Calculations on AuIr2Te4 [#227] with r²SCAN+rVV10 yield a CIE L* of 70, a colour parameter a* of 4, a CIELAB b* (+ yellow, − blue) of -3 and a C* of 5.
With r2SCAN, we obtain for TaWPd6 [#25] a bulk resistivity times mean free path along the axis where the product is largest of 31.9 ×10⁻¹⁶ Ω m².
With r²SCAN+rVV10, we obtain for NaLiGaI3 [P21/m] a Vzz(Na) of 0.68 ×10²¹ V/m², a sodium electric field gradient (EFG) asymmetry parameter of 0.01, a Na quadrupolar coupling magnitude of 1.72 MHz, a highest-frequency Na NQR line of 0.859 MHz, a Vzz(Li) of 0.027 ×10²¹ V/m² and a lithium electric field gradient (EFG) asymmetry parameter of 0.08.
Calculations on NbFePt14 [#123] with r2SCAN yield a number of electrons in occupied 4d states per Nb atom of 4.0, a normalized first moment of the occupied Nb 4d projected density of states about EF of -3.87 eV, a number of electrons in occupied 3d states per Fe atom of 6.3, a normalized first moment of the occupied Fe 3d projected density of states about EF of -4.14 eV, a number of electrons in occupied 5d states per Pt atom of 8.9 and a normalized first moment of the occupied Pt 5d projected density of states about EF of -3.49 eV.
With r2SCAN, we obtain for Y4GaAsS2 [P2/m] an optical absorption per unit volume of a small spherical particle in water between 400 and 700 nm of 19 μm²/μm³ and an optical absorption per unit volume of a small spherical particle in water between 700 and 1350 nm of 9.8 μm²/μm³.
With r²SCAN+rVV10, we obtain for RbGeSbS4 [#14] a mean Bader charge on rubidium atoms of 0.85 e, a mean Bader charge on germanium atoms of 1.41 e, a mean Bader charge on antimony atoms of 1.30 e and a mean Bader charge on sulfur atoms of -0.89 e.
With HSE06, we obtain for MgTiF6 [#148] a computed minimum vertical gap between the valence and conduction bands of 7.04 eV and a computed fundamental gap including spin–orbit effects of 7.02 eV.
Calculations on HfZrCCl2 [#156] with HSE06 yield a computed fundamental gap including spin–orbit effects of 0.00 eV.